Computed values

In the lab, Mg2GeO4 (spinel, Fd-3m) shows an optical gap of 5.1 eV (film, spectroscopic ellipsometry). Within HSE06, γ-magnesium orthogermanate is found to have a calculated max. energy gap near E<sub>F</sub> of 5.234 eV and a calculated energy separation between the highest filled and lowest empty states of 5.234 eV.